Formula  Symmetry  Case  Theory  Remark  Result
InAl$_3$N$_4$  Pm  -  r²SCAN  -  crystallographic density D$_x$ 4.511 g cm⁻³; mean nearest-neighbor separation 1.911 Å; lattice parameter a 5.189 Å; lattice constant b 3.195 Å; length of lattice vector c 5.591 Å; lattice angle β of the conventional cell 90.31 deg
Ti$_2$AgAl$_3$  Cmmm  -  EAM (force field)  doubtful: it relaxed to a cell whose proportions differ from the given one's by over 8%  lowest q = 0 optical phonon frequency ν$_{opt}$ (minus sign if imaginary) 104.9 1/cm
CdZn$_4$Te$_5$  R3m  -  PBEsol  doubtful  average high-frequency dielectric constant 8.980; mean phonon thermal conductivity κ$_{ph}$ at a temperature of 300 K 5.761 W/(m·K); lattice thermal conductivity perpendicular to the c axis at 300 K 6.384 W/(m·K); lattice contribution to the c-axis thermal conductivity at 300 K 4.514 W/(m·K); orientation-averaged phonon thermal conductivity at 300 K for isotopically pure material 5.898 W/(m·K); direction-averaged n(0) 2.997
RbCO$_3$  R-3c  with the lattice vectors of CsCO$_3$  HSE06  without LO-TO splitting  top zone-centre optical mode 1447 1/cm